monoclinic PdS5 [C2/m] was studied in DFT (PBEsol), where its bulk modulus B equals 34 GPa.
orthorhombic Pt3Ag2IrMo2 [Pmm2] was studied in DFT (PBEsol), where its bulk modulus B equals 258 GPa.
Within PET-MAD-S 1.6+D3(BJ) (machine-learned potential), rhombohedral PdNa2Br6 [R-3] (on the lattice of Na2PdCl6) is found to have a bulk modulus B of 51 GPa.
Within hybrid DFT (HSE06), tetragonal In2Mg [I4/mmm] is found to have a bulk modulus B of 40 GPa.
half-Heusler NiYSb was studied in SevenNet-0 (machine-learned potential), where its bulk modulus B equals 92 GPa.
Within DFT (PBEsol), PbMn2F6 [P-31m] is found to have a bulk modulus B of 67 GPa.
Within DFT (PBEsol), Y3Cr5O12 [Ia-3d] is found to have a bulk modulus B of 161 GPa.
tetragonal V6Ta [I4/mmm] (on the lattice of TaNb6) was studied in DFT (PBEsol), where its bulk modulus B equals 60 GPa.
Within DFT (PBEsol), tetragonal PbAl8 [I4/mmm] (on the lattice of Al8Ge) is found to have a bulk modulus B of 105 GPa.
Within DFT (r2SCAN), orthorhombic Pd3Ni [Cmmm] is found to have a bulk modulus B of 178 GPa.
monoclinic Mo2W6Nb3 [C2/m] was studied in DFT (PBEsol), where its bulk modulus B equals 277 GPa.
Within GFN1-xTB (tight binding), Al5NPAs3 [Imm2] is found to have a bulk modulus B of 71 GPa.
When InTe (Fm-3m) is measured, the bulk modulus is 69.7 GPa (6-coordinate). Within DFT (r2SCAN), InTe [Fm-3m] is found to have a bulk modulus B of 47 GPa.
Within SevenNet-0 (machine-learned potential), cubic GaYBr6 [Fm-3m] is found to have a bulk modulus B of 28 GPa.
monoclinic Cd2Si2Sb3P [C2] was studied in PET-MAD-S 1.6 (machine-learned potential), where its bulk modulus B equals 54 GPa.
Within hybrid DFT (HSE06), VPt [P4/mmm] is found to have a bulk modulus B of 276 GPa.
Within MACE-MPA-0 (machine-learned potential), trigonal Nb3CaBa2O9 [P-3m1] is found to have a bulk modulus B of 165 GPa.
Within DFT (r2SCAN), tetragonal Pb2STe [P4/mmm] is found to have a bulk modulus B of 48 GPa.
ZnAl4P4S [R3m] was studied in SevenNet-0 (machine-learned potential), where its bulk modulus B equals 81 GPa.
Within MACE-MPA-0 (machine-learned potential), tetragonal RuPdMgGe2 [I-4m2] is found to have a bulk modulus B of 114 GPa.
orthorhombic Na4AgCl5 [Immm] was studied in PET-OMAD-S+D3(BJ) (machine-learned potential), where its bulk modulus B equals 36 GPa.
Within hybrid DFT (HSE06), tetragonal Ag2Mg2Sr [I4/mmm] (on the lattice of SrMg2Zn2) is found to have a bulk modulus B of 44 GPa.
tetragonal AlFe3Nb2 [P4/mmm] was studied in PET-OMat-S (machine-learned potential), where its bulk modulus B equals 183 GPa.
Within PET-OMat-S (machine-learned potential), tetragonal NiSr2O3Br [P4/nmm] (on the lattice of Sr2NiO3Cl) is found to have a bulk modulus B of 73 GPa.
trigonal Au2Li7 [P-31m] was studied in DFT-LDA, where its bulk modulus B equals 39 GPa.
Within PET-OMat-S (machine-learned potential), tetragonal Zn3CdS4 [I-42m] is found to have a bulk modulus B of 65 GPa.
Within EAM (force field), orthorhombic Cu5Pd4 [Immm] is found to have a bulk modulus B of 145 GPa.
triclinic AgTa2O6 [P-1] was studied in PET-OMat-S (machine-learned potential), where its bulk modulus B equals 96 GPa.
Mg3Cu4Sn [I4/mmm] was studied in DFT (r2SCAN), where its bulk modulus B equals 84 GPa.
cubic Al4MgSr [F-43m] was studied in MACE-MPA-0 (machine-learned potential), where its bulk modulus B equals 53 GPa.
trigonal Al2Nb4BC [P312] was studied in MACE-MPA-0 (machine-learned potential), where its bulk modulus B equals 149 GPa.
rhombohedral Sc2MgSiSe6 [R-3] was studied in DFT-LDA, where its bulk modulus B equals 52 GPa.